Computed values

| compound | case | functional | association energy (positive if bound) for Sr_Hf[2-] + Sr_Hf[2-] -> (Sr_Hf–Sr_Hf)[4-] [eV] |
|---|---|---|---|
| m-hafnia | Sr_Hf-Sr_Hf pair | hybrid DFT (HSE06) | -0.69 |